Computed values

[DFT (LDA)] Ga3NP2 in No. 44: enthalpy of formation = -0.4 eV per atom
[r2SCAN+D3(BJ)] HgIn2Te2Se2 in No. 3: enthalpy of formation = -0.5 eV per atom
[DFT-r2SCAN] EuAgSeF in No. 129: enthalpy of formation = -2.2 eV per atom
[OFR2] B4Al2PSb5 in No. 156: enthalpy of formation = 0.2 eV per atom
[r2SCAN+SOC] ScAl4P5 in No. 82: enthalpy of formation = -0.8 eV per atom
[DFT-r2SCAN] barium tritelluride in No. 12: enthalpy of formation = -1.0 eV per atom
[r2SCAN+D4] In2Ga6Se7S in P3m1 (remark: doubtful: it includes the strain energy of another functional's geometry): enthalpy of formation = -0.7 eV per atom
[DFT-PBEsol] In4P2AsSb in I-4: enthalpy of formation = -0.2 eV per atom
[revTPSS] SrZrSb in No. 139 (remark: doubtful: it includes the strain energy of another functional's geometry): enthalpy of formation = -0.8 eV per atom
[DFT-PBEsol] MgInCu3Ag in No. 160: enthalpy of formation = -0.1 eV per atom
[DFT-r2SCAN] MgAl2Si2 in P-3m1: enthalpy of formation = 0.0 eV per atom
[SCAN+rVV10] Mg3CdZn4Te8 in No. 156 (remark: doubtful: it includes the strain energy of another functional's geometry): enthalpy of formation = -0.6 eV per atom
[PET-OMat-S (machine-learned potential)] Nb3C2As in No. 194: enthalpy of formation = -0.6 eV per atom
[OFR2] Sr2MgCrO6 in I4/m (remark: doubtful: it includes the strain energy of another functional's geometry): enthalpy of formation = -2.5 eV per atom
[DFT-HSE06] Sr2MgZn in P4/mmm: enthalpy of formation = -0.1 eV per atom
[vdW-DF2] YCuIn in No. 12: enthalpy of formation = -0.3 eV per atom
[revTPSS] CdO in Pm-3m: enthalpy of formation = -0.7 eV per atom [experimental value: CdO (monteponite, Fm-3m): formation enthalpy = -61.7 kcal/mol (298 K)]
[DFT-HSE06] AlGa3Se6 in No. 1: enthalpy of formation = -0.8 eV per atom
[DFT-HSE06] Pb4SeTe3 in No. 65: enthalpy of formation = -0.5 eV per atom
[DFT-HSE06] Hf2NbRh6Zn3 in No. 71: enthalpy of formation = -0.9 eV per atom
[DFT (LDA)] SrHg3Ga in No. 107 (remark: doubtful: it includes the strain energy of another functional's geometry): enthalpy of formation = -0.4 eV per atom
[DFT-PBEsol] Ba2ZrTiSe6 in No. 225: enthalpy of formation = -1.5 eV per atom
[vdW-DF-cx] Lu4Te3SeS3 in No. 5: enthalpy of formation = -1.7 eV per atom
[DFT-r2SCAN] Cd2HgZnTe3S in Pmm2: enthalpy of formation = -0.5 eV per atom
[MACE-MPA-0 (machine-learned potential)] YAgGe in No. 186: enthalpy of formation = -0.6 eV per atom
[DFT-r2SCAN] Co4Ni4AsP3 in No. 107: enthalpy of formation = -0.4 eV per atom
[rVV10] GeSc4STe6 in P-3m1: enthalpy of formation = -1.1 eV per atom
[RPA@PBEsol] Ta2CrMn3 in No. 166 (remark: doubtful: it includes the strain energy of another functional's geometry): enthalpy of formation = -0.2 eV per atom
[MS0] CaCuSb in No. 194: enthalpy of formation = -0.7 eV per atom
[r2SCAN+rVV10] tetragonal scheelite BiVO4 in I41/a: enthalpy of formation = -2.2 eV per atom
[DFT (LDA)] FrRuCl2F4 in No. 2 (remark: not the ground state; doubtful: it includes the strain energy of another functional's geometry): enthalpy of formation = -1.9 eV per atom
[RPA@r2SCAN] SrLaSbS in No. 160: enthalpy of formation = -1.8 eV per atom